Computed values

Nb substituting for Ga in delafossite CuGaO2 (R-3m) (25% Nb) was studied in GGA-PBEsol (remark: doubtful: the moment doesn't fit the electron count, so bands are partly filled on this k-mesh), where its net spin moment of the cell equals 1.44 μB and its largest spin moment on one atom equals 0.702 μB.
Within vdW-DF-cx, Mo1 P1 (P6̄m2, #187) is found to have a density of states within about 0.4 eV of the Fermi level of 0.409 states/eV per atom.